Calculations on Rb2CoTe3O12 (space group No. 166) with DFT-r2SCAN yield an average Rb Bader charge of 0.91 e, an average Co Bader charge of 1.76 e, an average Te Bader charge of 3.46 e and an average O Bader charge of -1.16 e.
Calculations on CrNi3Rh2 (space group No. 12) with DFT-r2SCAN yield an average Cr Bader charge of 0.83 e, an average Ni Bader charge of -0.02 e and an average Rh Bader charge of -0.39 e.
With r2SCAN+rVV10, we obtain for CuPdS4 (space group No. 2) an average Cu Bader charge of 0.65 e, an average Pd Bader charge of 0.42 e and an average S Bader charge of -0.27 e.
With r2SCAN+rVV10, we obtain for C13H11NS2 (space group No. 2) an average C Bader charge of 0.03 e and an average H Bader charge of 0.06 e.
Calculations on C11H13N5 (space group No. 2) with r2SCAN+rVV10 yield an average H Bader charge of 0.08 e.
Calculations on CrCo (space group No. 221) with DFT-r2SCAN yield an average Cr Bader charge of 0.63 e and an average Co Bader charge of -0.63 e.
With DFT-r2SCAN, we obtain for Ba5Sr2MgZn2 (space group P4/mbm) an average Sr Bader charge of 0.25 e.
Calculations on Rb2UPuSe4 (space group P2/m) with r2SCAN+rVV10 yield an average Rb Bader charge of 0.79 e, an average U Bader charge of 1.87 e, an average Pu Bader charge of 1.69 e and an average Se Bader charge of -1.28 e.
Calculations on C19H14Cl2O2 (space group No. 2) with r2SCAN+rVV10 yield an average C Bader charge of 0.10 e and an average H Bader charge of 0.07 e.